{"compound": "Ir(100) slab with a NH2 adsorbate layer", "system": "surface cell area 1.19 nm²", "method": "RPBE//rev-vdW-DF2", "remark": "the surface itself rearranges; a forced packing, past saturation", "average formation energy per adsorbed species at 14.3 per square nanometre, relative to NH3 and H2 in the gas phase [eV]": 0.71}